{"compound": "HfTi₂GeO₈", "space_group": "#47", "system": "neutral Va_O (next to 2 Ge and 1 Ti), 36-atom supercell", "method": "DFT-PBEsol", "mean outward relaxation of the nearest neighbours around the defect [Å]": 0.113, "largest host-atom relaxation distance [Å]": 0.210}